[DFT (r2SCAN)] hexagonal MnSr3N3 [P63/m, no. 176] (remark: metallic, and in good metals electrons carry most of the heat): carrier thermal conductivity LσT at 300 K calculated with PBEsol = 3.9 W/mK, bulk/shear modulus ratio = 1.72, longitudinal sound velocity vL = 4.96 km/s, speed of sound (transverse waves) = 2.84 km/s, mean sound velocity vm = 3.15 km/s, T_Debye = 352 K, minimum lattice thermal conductivity = 0.83 W/mK
[DFT (r2SCAN)] tetragonal Ga2CuRh4Y [P4/mmm, no. 123] (remark: metallic, and in good metals electrons carry most of the heat): carrier thermal conductivity LσT at 300 K calculated with PBEsol = 48 W/mK, bulk/shear modulus ratio = 2.62, longitudinal sound velocity vL = 5.19 km/s, speed of sound (transverse waves) = 2.61 km/s, mean sound velocity vm = 2.93 km/s, T_Debye = 356 K, minimum lattice thermal conductivity = 0.96 W/mK
[DFT (r2SCAN)] tetragonal Ti2N2F [I4/mmm, no. 139] (remark: metallic, and in good metals electrons carry most of the heat): electronic part of the thermal conductivity at 300 K derived from the electrical resistivity via the W–F law = 19 W/mK, bulk/shear modulus ratio = 1.83, longitudinal sound velocity vL = 9.25 km/s, speed of sound (transverse waves) = 5.20 km/s, mean sound velocity vm = 5.79 km/s, T_Debye = 787 K, minimum lattice thermal conductivity = 2.3 W/mK
[DFT (r2SCAN)] α′-CoFe (remark: metallic, and in good metals electrons carry most of the heat): carrier thermal conductivity LσT at 300 K calculated with PBEsol = 310 W/mK, bulk/shear modulus ratio = 1.70, longitudinal sound velocity vL = 6.56 km/s, speed of sound (transverse waves) = 3.77 km/s, mean sound velocity vm = 4.19 km/s, T_Debye = 553 K, minimum lattice thermal conductivity = 1.5 W/mK
[DFT (r2SCAN)] rhombohedral Ga2ZnRuSc4 [R-3m, no. 166] (remark: metallic, and in good metals electrons carry most of the heat): electronic part of the thermal conductivity at 300 K derived from the electrical resistivity via the W–F law = 19 W/mK, bulk/shear modulus ratio = 2.03, longitudinal sound velocity vL = 5.46 km/s, speed of sound (transverse waves) = 2.98 km/s, mean sound velocity vm = 3.32 km/s, T_Debye = 378 K, minimum lattice thermal conductivity = 0.93 W/mK
[DFT (r2SCAN)] orthorhombic W5Ta [Cmmm, no. 65] (remark: metallic, and in good metals electrons carry most of the heat): electronic part of the thermal conductivity at 300 K derived from the electrical resistivity via the W–F law = 140 W/mK, bulk/shear modulus ratio = 2.12, longitudinal sound velocity vL = 5.10 km/s, speed of sound (transverse waves) = 2.74 km/s, mean sound velocity vm = 3.06 km/s, T_Debye = 361 K, minimum lattice thermal conductivity = 0.92 W/mK
[DFT (r2SCAN)] hexagonal Ti4AlN2S [P-6m2, no. 187] (remark: metallic, and in good metals electrons carry most of the heat): electronic part of the thermal conductivity at 300 K derived from the electrical resistivity via the W–F law = 21 W/mK, bulk/shear modulus ratio = 1.44, longitudinal sound velocity vL = 8.52 km/s, speed of sound (transverse waves) = 5.12 km/s, mean sound velocity vm = 5.66 km/s, T_Debye = 723 K, minimum lattice thermal conductivity = 1.9 W/mK
[DFT (r2SCAN)] orthorhombic Al6Fe [Cmcm, no. 63] (remark: metallic, and in good metals electrons carry most of the heat): electronic part of the thermal conductivity at 300 K derived from the electrical resistivity via the W–F law = 18 W/mK, bulk/shear modulus ratio = 1.77, longitudinal sound velocity vL = 7.68 km/s, speed of sound (transverse waves) = 4.36 km/s, mean sound velocity vm = 4.84 km/s, T_Debye = 589 K, minimum lattice thermal conductivity = 1.5 W/mK
[DFT (r2SCAN)] tetragonal Rh4SrAs2 [P42/mnm, no. 136] (remark: metallic, and in good metals electrons carry most of the heat): electronic part of the thermal conductivity at 300 K derived from the electrical resistivity via the W–F law = 29 W/mK, bulk/shear modulus ratio = 2.52, longitudinal sound velocity vL = 5.19 km/s, speed of sound (transverse waves) = 2.64 km/s, mean sound velocity vm = 2.96 km/s, T_Debye = 345 K, minimum lattice thermal conductivity = 0.89 W/mK
[DFT (r2SCAN)] orthorhombic Ta2HfC3 [Immm, no. 71] (remark: metallic, and in good metals electrons carry most of the heat): electronic part of the thermal conductivity at 300 K derived from the electrical resistivity via the W–F law = 40 W/mK, bulk/shear modulus ratio = 1.38, longitudinal sound velocity vL = 6.62 km/s, speed of sound (transverse waves) = 4.02 km/s, mean sound velocity vm = 4.44 km/s, T_Debye = 586 K, minimum lattice thermal conductivity = 1.6 W/mK
[DFT (r2SCAN)] hexagonal Ta3NiS6 [P6322, no. 182] (remark: metallic, and in good metals electrons carry most of the heat): carrier thermal conductivity LσT at 300 K calculated with PBEsol = 6.1 W/mK, bulk/shear modulus ratio = 1.39, longitudinal sound velocity vL = 4.89 km/s, speed of sound (transverse waves) = 2.97 km/s, mean sound velocity vm = 3.28 km/s, T_Debye = 377 K, minimum lattice thermal conductivity = 0.90 W/mK
[r²SCAN+rVV10] tetragonal BiBa2 [I4/mmm, no. 139] (remark: metallic, and in good metals electrons carry most of the heat): electronic thermal conductivity at 300 K from the Wiedemann–Franz law (r2SCAN) = 5.9 W/mK, bulk/shear modulus ratio = 1.58, longitudinal sound velocity vL = 2.74 km/s, speed of sound (transverse waves) = 1.61 km/s, mean sound velocity vm = 1.78 km/s, T_Debye = 150 K, minimum lattice thermal conductivity = 0.26 W/mK